Crystal & Space group & Functional & Result \\
\hline
Ag2In2TeSe3 & C2 & hybrid DFT (HSE06) & density 5.663 g/cm³; mean distance to the nearest neighbour 2.649 Å; lattice constant a 13.57 Å; lattice constant b 6.229 Å; lattice constant c 6.295 Å; β of the conventional cell 116.8 ° \\
La$_{2}$Ti$_{4}$CoIr$_{3}$ & Amm2 & DFT (r2SCAN) & density 9.439 g/cm³; mean distance to the nearest neighbour 2.642 Å; lattice constant a 6.047 Å; lattice constant b 6.053 Å; lattice constant c 10.62 Å; mean distance from Ir to its 5 nearest neighbours 2.569 Å \\
RhCu7 & Fm-3m & DFT (r2SCAN) & density 9.616 g/cm³; mean distance to the nearest neighbour 2.557 Å; lattice constant a 7.233 Å; mean distance from the Rh site to its 12 nearest neighbours 2.557 Å \\
SnPb$_{3}$Cl$_{4}$I$_{4}$ & P1 & r²SCAN+rVV10 & density 5.500 g/cm³; mean distance to the nearest neighbour 2.914 Å; lattice constant a 6.266 Å; lattice constant b 8.925 Å; lattice constant c 9.292 Å; mean distance from Pb to its 7 nearest neighbours 3.183 Å \\